{"compound": "diamond cubic Si", "system": "platinum–nitrogen defect pair (Pt_Si–N_Si), C3v-symmetric defect, net charge +1", "method": "RPBE at r2SCAN's lattice", "mean distance from N to 3 Si neighbours (for the defect's N, 64-site cell) [Å]": 1.926}
{"compound": "4H-SiC", "system": "nitrogen–chlorine defect pair (N_C–Cl_C), 4H, q = 0, C1 defect symmetry", "method": "RPBE at r2SCAN's lattice", "remark": "the structure may be metastable in r2SCAN", "mean distance from N to 3 Si neighbours (for the defect's N) [Å]": 1.765}